{"formula": "P1 Ru1 Se1", "sg": "P2_1/c", "case": "under 6 GPa pressure", "xc": "N12-SX", "computed lowest direct bandgap [eV]": 1.649}
{"formula": "Cs2RbI3", "sg": "P-3m1", "xc": "GGA-PBEsol", "total (electronic + ionic) dielectric constant": 5.5}
{"formula": "Mg2STe", "sg": "P3m1", "case": "-1% uniaxial strain along [0001]", "xc": "r²SCAN", "atomic volume [Å³/atom]": 27.8}
{"formula": "Ca1 O3 Pd1", "sg": "Cmcm", "xc": "GGA-PBEsol", "computed bandgap energy [eV]": 0.68}
{"formula": "La1 Ni1 Ti2", "sg": "P4/mmm", "case": "lattice parameters set to LaSc2Ni values", "xc": "BEEF-vdW", "remark": "without LO-TO splitting", "ω_max(Γ) [cm⁻¹]": 185}
{"formula": "Mo1 Ni2 Ru2", "sg": "I4mm", "xc": "HSE06", "bulk modulus K [GPa]": 281}
{"formula": "zinc-blende MgSe", "sg": "F-43m", "case": "at 0.5 GPa", "xc": "r²SCAN", "Poisson's ratio (Voigt–Reuss–Hill average)": 0.348, "polycrystalline longitudinal elastic wave velocity v_l [km s⁻¹]": 4.801, "polycrystalline shear wave velocity [km s⁻¹]": 2.320, "θ_D^el [K]": 262.3}
{"formula": "ScTiPt2", "sg": "P4/mmm", "xc": "v2-sregTM", "computed bandgap energy [eV]": 0.00}
{"formula": "zincblende zinc sulphide", "case": "under uniaxial strain of +2% in the [001] direction, other dimensions fixed", "xc": "HSE06", "computed lowest direct bandgap [eV]": 3.265, "experiment": "unstrained ZnS (zincblende, F-43m): band gap 3.8 eV (direct)"}
{"formula": "Pt2 S2 Se4 Zr1", "sg": "Cm", "xc": "rVV10", "remark": "without LO-TO splitting", "ω_max(Γ) [cm⁻¹]": 340}
{"formula": "In1 Pt1", "sg": "P6_3/mmc", "xc": "CHGNet 0.3.0 (machine-learned potential)", "atomic volume [Å³/atom]": 20.7}
{"formula": "Nb2 Sc1 Zn6", "sg": "P6/mmm", "xc": "LDA", "DOS within ~0.2 eV of E_F [states/eV per atom]": 0.672}
{"formula": "Fe6 Sc2 Ta3 Ti1", "sg": "I4mm", "xc": "GGA-PBEsol", "ΔE_mix vs. P4/mmm ScTi2Fe3 and P4/mmm ScTa2Fe3 [meV atom⁻¹]": -14.28, "Poisson's ratio (Voigt–Reuss–Hill average)": 0.307, "polycrystalline longitudinal elastic wave velocity v_l [km s⁻¹]": 5.441, "polycrystalline shear wave velocity [km s⁻¹]": 2.871, "θ_D^el [K]": 398.5}
{"formula": "La1 Zr3", "sg": "Pmm2", "xc": "r²SCAN", "computed bandgap energy [eV]": 0.00}
{"formula": "beta-beryllia", "case": "biaxial ε_∥ = +4.5%, (110) plane", "xc": "AM05", "computed bandgap energy [eV]": 6.31, "experiment": "unstrained BeO (P63mc): band gap 10.6 eV"}
{"formula": "Al2 As2 Ga1 Sb1", "sg": "Pm", "xc": "B1WC", "computed lowest direct bandgap [eV]": 1.551}
{"formula": "FeB2 (iron diboride)", "sg": "Pnma", "xc": "vdW-DF", "computed bandgap energy [eV]": 0.44}
{"formula": "Se4 Ta1 Te4 W3", "sg": "Pmm2", "xc": "r²SCAN", "remark": "doubtful: it includes the strain energy of another functional's geometry", "formation energy from the elements [eV atom⁻¹]": -0.42}
{"formula": "MgCa2F6", "sg": "P-31m", "case": "+3% uniaxial strain along [0001]", "xc": "r²SCAN", "total (electronic + ionic) dielectric constant": 6.4}
{"formula": "As1 Ga3 N2", "sg": "P3m1", "xc": "GGA-PBEsol", "DOS within ~0.2 eV of E_F [states/eV per atom]": 0.138}
{"formula": "Mo5 Pt2 W1", "sg": "C2/m", "xc": "MACE-MPA-0 (machine-learned potential)", "polycrystalline shear wave velocity [km s⁻¹]": 2.019, "θ_D^el [K]": 271.1}
{"formula": "Zr2TiCu", "sg": "P4/mmm", "case": "+3% biaxial strain in the (100) plane", "xc": "SevenNet-0 (machine-learned potential)", "ΔE vs. the undeformed cell [meV atom⁻¹]": 7.917, "mean in-plane normal stress in the tension-positive convention [GPa]": 2.356}
{"formula": "Cu4 Ge1 Hg2 S8 Si1", "sg": "Pm", "xc": "HSE06", "atomic volume [Å³/atom]": 19.9}
{"formula": "Co1 Ga1 Ru1 Ti1", "sg": "F-43m", "case": "under 8 GPa pressure", "xc": "LDA", "atomic volume [Å³/atom]": 12.1}
{"formula": "As4 Ga2 In3 P1", "sg": "Imm2", "xc": "GGA-PBEsol", "remark": "without LO-TO splitting", "ω_max(Γ) [cm⁻¹]": 320}
{"formula": "YTaAl", "sg": "P4/nmm", "xc": "MACE-MPA-0 (machine-learned potential)", "lowest zone-center optical phonon frequency (negative if imaginary) [cm⁻¹]": 72.63}
{"formula": "P1 Ru1 Sr1", "sg": "P4/nmm", "case": "(001) in-plane biaxial strain of -2.4%, no out-of-plane cell relaxation", "xc": "r²SCAN", "remark": "without LO-TO splitting", "ω_max(Γ) [cm⁻¹]": 383}
{"formula": "Ag1 Al4 Sc1 Se8", "sg": "R3m", "xc": "SCAN+rVV10", "atomic volume [Å³/atom]": 22.3}
{"formula": "Sr2SiO4", "sg": "P21/m", "xc": "HSE06", "computed bandgap energy [eV]": 6.15}
{"formula": "Co2 Si2 V1", "sg": "I4/mmm", "xc": "r²SCAN", "formation energy from the elements [eV atom⁻¹]": -0.26}
{"formula": "SbOBr (antimony oxybromide)", "sg": "P4/nmm", "xc": "HSEsol", "computed lowest direct bandgap [eV]": 3.023}
{"formula": "Ba2Sc2P2C", "sg": "I4/mmm", "xc": "SevenNet-l3i5 (machine-learned potential)", "remark": "doubtful: it relaxed to a cell whose proportions differ from the given one's by over 8%", "formation energy from the elements [eV atom⁻¹]": -0.98}